Simulation summary

Ca4Se2BrCl3 in Cm, no. 8 by DFT (r2SCAN) => static k value 6.6